DFT results

α-cristobalite SiO2(101) surface with 4.9 single silanols/nm², etch step (*O)2HfF2 + HF(g) → (*O)HfF3 + *OH (HF breaking the Hf-O back bond; once the site has reacted with 1 HF; Hf in place of the reacting Si atom; the site also has a dative bond to *OH), supercell cross-section 1.63 nm² by r2SCAN+rVV10 (remark: charges from the smooth valence density) → total Bader charge of the gas-derived atoms in the adsorbed product state -0.01 e